DFT results

crystal, system, functional, remark, result
amorphous InGaZnO4, "O atom (of a hydroxyl; neighbours Zn at 2.10 Å (which has 5 O), In at 2.12 Å (6 O), In at 2.25 Å (6 O); H at 0.975 Å; 0.98 Å from the defect) at interstitial H (charge -1; as a hydroxyl; nearest metals Zn at 2.1 Å, Ga at 2.4 Å, In at 2.5 Å, Zn at 2.6 Å and Zn at 2.7 Å)", r2SCAN ΔSCF, "a learned potential made the glass; metals trap two of the electrons, and in HSE06 such forms are almost never as stable as charge +1; includes a lasting rearrangement of the glass; without the cell's charged background, about 0.2 eV higher per unit of positive charge", O 1s core-level binding energy shift relative to the O average in the defect-free film 1.44 eV
Ti3AlC(001)–amorphous HfO2–Ti3AlC(001) junction, O atom (bonded to 1 Al at 1.87 Å and 2 Hf at 2.10 to 2.11 Å; bonded to the added Al; 2.0 Å into the amorphous HfO2 from the electrode's outer plane) at Al on Ti's site (in the electrode's outer plane) in a stack, PBEsol ΔSCF on r2SCAN geometries, atoms' shifts narrowly missed their lab check; one small model of the interface; the stack's own moments are left out, O 1s BE shift vs. the same atom without the defect 0.17 eV; initial-state term of ΔEB(O 1s) relative to the same atom in the defect-free model -0.01 eV; contribution of final-state screening to the oxygen 1s XPS shift compared with the same atom without the defect 0.18 eV
bixbyite In2O3, "nearest-neighbor N_O–V_O pair, charge +1, atom: O with 4 In at 2.14 to 2.28 Å, 2.7 Å from the defect", r2SCAN ΔSCF, such values missed their lab check, O 1s binding energy shift with respect to the pristine bulk 0.78 eV; initial-state term of ΔEB(O 1s) (defective minus perfect crystal) 0.91 eV; final-state relaxation contribution to the O 1s BE shift from the perfect-lattice value -0.13 eV
hydroxylated (-111) surface of monoclinic ZrO2 with 4.5 bridging OH groups per nm², "O atom (bonded to Mo, and to Zr of the surface) of intact adsorbed MoO2Cl2, coverage 0.75 × 10¹⁴ cm⁻²", HSE06 ΔSCF on r2SCAN+rVV10 geometries, not checked against measurements; a bond of the surface opens, chemical shift ΔEb of the oxygen 1s binding energy relative to oxygen bonded to molybdenum in MoO2Cl2 vapour -2.77 eV